Computed values

1. titanium tantalum silicide (TiTa$_2$Si$_2$) (P4/mbm): r2SCAN reflectance (450 nm) 44 %, reflectance (550 nm) 53 %, reflectance (633 nm) 58 %, reflectance (650 nm) 58 %
2. tantalum indium boride (Ta$_2$InB) (P6$_3$/mmc): r2SCAN reflectance (450 nm) 44 %, reflectance (550 nm) 44 %, reflectance (633 nm) 47 %, reflectance (650 nm) 47 %
3. copper silicide (Cu$_3$Si) (I4/mmm): r2SCAN reflectance (450 nm) 50 %, reflectance (550 nm) 69 %, reflectance (633 nm) 70 %, reflectance (650 nm) 70 %
4. intermetallic MgAgGa$_3$ (P2$_1$/m): r2SCAN reflectance (450 nm) 76 %, reflectance (550 nm) 74 %, reflectance (633 nm) 75 %, reflectance (650 nm) 75 %